When an α-In2Se3-type monolayer of In2Se3 (at +2% biaxial strain, in a form with sixfold metals and the middle anion centred (AbCaB), on the polar form's lattice) is calculated with r²SCAN (remark: not checked against measurements), the energy relative to the polar form is 235.76 meV per 5-atom cell.
We ran r²SCAN on an α-In2Se3-structured Ga2S3 single layer (in a form that is polar, but stacked as AbBaC, on its own relaxed lattice) (remark: not checked against measurements) and found that its energy relative to the polar form is 5.03 meV per 5-atom cell.
When an α-In2Se3-type monolayer of In2S3 (at +2% biaxial strain, in a form with sixfold metals and the middle anion moved towards a lower metal, on the polar form's lattice) is calculated with r2SCAN+rVV10 (remark: not checked against measurements), the energy relative to the polar form is 29.81 meV per 5-atom cell.